First-principles data

Calculations on Li2ZnTiH8 (P-1) (+3% uniaxial strain along [001], other dimensions held) with PBE0 yield a theoretical direct gap Eg,dir of 3.158 eV.
With GW (G0W0 from PBE), we obtain for Pb2AlNbO6 (lead aluminum niobium oxide) (P4/mmm, #123) a theoretical direct gap Eg,dir of 2.232 eV.